CsRb2TlAt4 (R-3m, rhombohedral), (12-38) slab by r²SCAN+rVV10 → surface energy 0.21 J/m²
Al3C2 (P-3m1) by DFT-r2SCAN → formation energy -0.18 eV per atom
Cs9(CN)2I7 (C2/m, monoclinic) by r²SCAN, harmonic → lowest optical phonon at Γ (negative if imaginary) by r2SCAN 17 cm⁻¹, highest phonon at Γ without the LO shift by r2SCAN 2122 cm⁻¹, lowest phonon among the waves that double the cell (negative if imaginary) by r2SCAN -15 cm⁻¹, most imaginary phonon (negative, or 0 if there is none) by r2SCAN -15 cm⁻¹, top of the phonon spectrum by r2SCAN 2122 cm⁻¹
Hf2SnO5 (Pca2_1, orthorhombic) by r²SCAN+rVV10 → volume 12.9 Å³ per atom
CoTa2O7 (C222, orthorhombic) by r²SCAN+U+rVV10 → volume 12.6 Å³ per atom
LiZn2FeS4 (Pmc2_1, orthorhombic), (210) slab by DFT-r2SCAN → work function 5.98 eV
PtSO4 (Im-3m, cubic), (111) slab by DFT-r2SCAN → surface energy 0.24 J/m²
YV6W (P4/nmm) by DFT-r2SCAN → density 7.51 g/cm³, energy above competing phases 147 meV/atom, cohesive energy 4.90 eV/atom, states at Fermi level 1.09 per eV per atom
VO (R-3m, rhombohedral), (11-1) slab by DFT-r2SCAN → surface energy 1.63 J/m²
HfFeSi (P-62m, hexagonal), double counting: fixed, kelvin: 600 by r²SCAN+DMFT at 600 K with a fixed double counting → magnetic ions' share of the states at the poorer edge of the gap by DMFT, taken as 0 if there is no gap or a wide band sets it 0.00 %
Mg4ScPS4 (I4/m, tetragonal) by AFQMC on cohesion (with the RPA's size correction) → cohesive energy by AFQMC 4.23 eV per atom, share of the cohesive energy that comes from correlation 34 %
Mg2HfAs (P2/m) by r²SCAN+rVV10 → formation energy -0.52 eV per atom
BaTaAg (P-3m1, trigonal) by DFT-r2SCAN → density 7.08 g/cm³, energy above competing phases 71 meV/atom, cohesive energy 4.40 eV/atom, states at Fermi level 0.76 per eV per atom
Ba2HgAs2 (Cmc2_1, orthorhombic) by HSE06 with spin-orbit coupling → calculated band gap 0.60 eV
Ga2RuO5 (P2/m, monoclinic) by DFT-r2SCAN → calculated least direct gap 0.20 eV
ScSiO3 (P2_1/c, monoclinic) by DFT-r2SCAN → magnetic moment 0.00 μB per atom